{"formula": "bare a-Al2O3", "case": "C atom (bonded to 3 H and C) of intact adsorbed acetic acid, coverage = 0.90/nm2", "xc": "HSE06 ΔSCF on r2SCAN+rVV10 geometries", "remark": "one small patch, and a learned potential made the glass; at best metastable, as a reacted form is lower", "core-level C 1s binding energy (from the vacuum level of the adsorbate-free surface, calibrated to one measured line) [eV]": 292.01}
{"formula": "α-cristobalite SiO2(101) with 4.9 Q³ silanols/nm²", "case": "C atom (in a molecule with no bond to the surface; bonded to 2 H, O and C; one of 3 alike) of intact adsorbed Sb(OEt)3, coverage = 0.61/nm2", "xc": "r2SCAN ΔSCF on r2SCAN+rVV10 geometries", "remark": "its lab check passed, but had no case like this; less sure, as electrons probably drifted into a level that the hole pulls down", "core-level C 1s binding energy (from the vacuum level of the adsorbate-free surface, calibrated to one measured line) [eV]": 291.89}
{"formula": "β-Si3N4(0001) surface with 6.0 NH2 and 6.0 NH groups per nm²", "case": "C atom (in C9H24N3Zr; bonded to 3 H and C; one of 3 alike) of the adsorbed product of the step N-H* + Zr(NEtMe)4 → N-Zr(NEtMe)3* + HNEtMe, coverage = 0.67/nm2", "xc": "r2SCAN ΔSCF on r2SCAN+rVV10 geometries", "remark": "its lab check passed, but had no case like this; the product may have lower forms", "core-level C 1s binding energy (from the vacuum level of the adsorbate-free surface, calibrated to one measured line) [eV]": 288.86}
{"formula": "hydroxyl-covered monoclinic HfO2(001) with a bridging OH density of 7.6 × 10¹⁴ cm⁻²", "case": "C atom (in C5HF6O2; bonded to 3 F and C; one of 2 alike) of reacted hexafluoroacetylacetone (enol) (split into C5HF6O2 (on Hf) and H (on O)), coverage = 0.95/nm2", "xc": "r2SCAN ΔSCF on r2SCAN+rVV10 geometries", "remark": "its lab check passed, but had no case like this; other products may be lower", "core-level C 1s binding energy (from the vacuum level of the adsorbate-free surface, calibrated to one measured line) [eV]": 297.31}
{"formula": "(OH + H)/Si(100)-(2×1) (one pair per dimer, all OH on one side of the row)", "case": "C atom (in a molecule with no bond to the surface; bonded to 3 H and Si; one of 6 alike) of intact adsorbed SiMe3(NHSiMe3), coverage = 0.85/nm2", "xc": "PBEsol ΔSCF on r2SCAN+rVV10 geometries", "remark": "its lab check passed, but had no case like this; the surface is metastable, as it has a lower form", "core-level C 1s binding energy (from the vacuum level of the adsorbate-free surface, calibrated to one measured line) [eV]": 288.93}
{"formula": "bare Cu(111)", "case": "C atom (in C4O4W; bonded to O and W, and to Cu of the surface; one of 2 alike) of the adsorbed product of the step W(CO)5* → W(CO)4* + CO* (earlier: W(CO)6 dissociates at its bond to CO), coverage 1.14 per nm²", "xc": "r2SCAN ΔSCF on r2SCAN+rVV10 geometries", "remark": "its lab check passed, but had no case like this; the product may have lower forms", "core-level C 1s binding energy (from the Fermi level, calibrated to one measured line) [eV]": 285.53}
{"formula": "bare Si0.5Ge0.5(100), with buckled dimers (p(2×2))", "case": "C atom (in C4H10AlO; bonded to 3 H and C; one of 2 alike) of reacted AlMe2(OiPr) (split into C4H10AlO (on Ge and Si) and CH3 (on Si)), coverage 0.82 per nm²", "xc": "PBEsol ΔSCF on r2SCAN+rVV10 geometries", "remark": "its lab check passed, but had no case like this; one random arrangement of the alloy; other products may be lower", "core-level C 1s binding energy (from the vacuum level of the adsorbate-free surface, calibrated to one measured line) [eV]": 290.25}
{"formula": "bare Mo(110)", "case": "C atom (bonded to 3 C, and to Mo of the surface) of intact adsorbed Ru(EtCp)2, coverage 0.89 per nm²", "xc": "PBEsol ΔSCF on r2SCAN+rVV10 geometries", "remark": "its lab check passed, but had no case like this; partly dissociated, with a bond stretched by over 18%", "core-level C 1s binding energy (from the Fermi level, calibrated to one measured line) [eV]": 284.71}